Q: What does DFT-PBE give for intermetallic Sr3Al2Sn2 in Immm ((001) plane strained biaxially by +4.5%)?
A: The density of states within about 0.2 eV of the Fermi level is 0.323 states/eV per atom.

Task: estimate the PET-OMAD-S (machine-learned potential) result for intermetallic Ag5CuSn2 in Pmm2 (remark: without LO-TO splitting).
Answer: highest zone-center phonon frequency 167 cm-1

Q: What does rVV10 give for SnMoS3Se in P3m1?
A: The formation energy is -0.42 eV/atom.

Q: What does DFT-PBE give for intermetallic Cu2Ni3Sn2 in Cm ((100) plane strained biaxially by +1.2%)?
A: The longest distance from Sn to its first shell of neighbours is 3.083 Å and the strain normal to the (100) plane is -2.144 %.

Q: What does DFT-PBE give for the indium gallium nitride InGa2N3 in Cm ((100) plane strained biaxially by +1%)?
A: The computed band gap is 0.55 eV.

Task: estimate the LAK result for face-centered cubic Pt ((111) plane strained biaxially by +2.4%).
Answer: density of states at the Fermi level 1.798 states/eV per atom, mean Fermi velocity 4.105 10⁵ m/s, energy relative to the unstrained cell 7.531 meV/atom and mean in-plane stress, positive in tension 3.567 GPa

Task: estimate the DFT-PBE result for intermetallic TaWIr2 in P4/mmm (remark: doubtful: it includes the strain energy of another functional's geometry).
Answer: formation energy -0.43 eV/atom

Q: What does revTPSS give for Pd6Si2Ge in P3 (remark: doubtful: it includes the strain energy of another functional's geometry)?
A: The energy relative to the P-6 order is 18.73 meV/atom.